DD-RSH-CAM run on cubic ZnS, substitutional Mo on the Zn site finished: zero-phonon line (ZPL) for hole capture at q = 0 = 2.35 eV, E_rel (h⁺ capture at q = 0) = 0.40 eV, mean phonon energy ħω for hole capture at q = 0 = 37 meV, Huang–Rhys factor (lower bound) for hole capture in the 0 charge state = 10.9, crossing-point barrier for nonradiative multiphonon hole capture by the center in charge state 0 = 2.36 eV, photoluminescence peak energy for radiative recombination of a valence-band hole with the defect in charge state 0 = 1.95 eV
DD-RSH-CAM run on Zn4SeS3 in P-43m, substitutional Pb on the Zn site, an ordered alloy finished: zero-phonon line for electron capture in charge state +1 = 2.25 eV, Franck–Condon shift for electron capture at charge +1 = 0.52 eV, average phonon energy for electron capture in charge state +1 = 33 meV, HR factor S, lower limit (e⁻ capture, charge state +1) = 15.7, classical NMP barrier (e⁻ capture, initial charge state +1) = 1.45 eV, peak emission energy Eem for electron capture at charge +1 (if radiative) = 1.73 eV
DD-RSH-CAM run on MgZn7Se8 in F-43m, Mo on Zn's site, an ordered alloy, on the 4b site with 4 Se neighbours at a mean 2.47 Å finished: zero-phonon line (ZPL) for hole capture at q = 0 = 1.75 eV, E_rel (h⁺ capture at q = 0) = 0.36 eV, mean phonon energy ħω for hole capture at q = 0 = 23 meV, Huang–Rhys factor (lower bound) for hole capture in the 0 charge state = 15.4, crossing-point barrier for nonradiative multiphonon hole capture by the center in charge state 0 = 1.36 eV, photoluminescence peak energy for radiative recombination of a valence-band hole with the defect in charge state 0 = 1.39 eV
DD-RSH-CAM run on Si2CN4 in Aea2, substitutional Er on the C site (remark: the carriers may be the host's own; this method missed its lab check on levels) finished: zero-phonon line (ZPL) for hole capture at q = -1 = 3.74 eV, E_rel (h⁺ capture at q = -1) = 1.26 eV, photoluminescence peak energy for radiative recombination of a valence-band hole with the defect in charge state -1 = 2.49 eV, 300 K emission peak width (FWHM) for capture of a VBM hole by the -1 charge state = 0.75 eV